Q: What does GGA-PBEsol give for Al-site Hg (3-fold site) in trigonal Al₂NP (P3m1, no. 156) (under -0.5% of biaxial strain in the (0001) plane (on the ordered crystal's own axes), 1 in 18)?
A: The ΔE_sub is 1.9 eV.

Task: estimate the PBE+D3(BJ) result for an ultrathin sheet of monoclinic NbWS₄ (Pm, no. 6) (4 layers).
Answer: density of states within about 0.2 eV of the Fermi energy 0.475 states/eV per atom

Task: estimate the Stillinger-Weber (force field) result for rhombohedral Cd₂HgZn₂S₅ (R3m, no. 160) (remark: without LO-TO splitting).
Answer: highest Γ-point phonon frequency 447 1/cm

Task: estimate the HSE06@PBE result for neutral antisite Se on the Te sublattice in a sheet of InGaSeTe (36-atom cell) (remark: doubtful).
Answer: IP 5.3 eV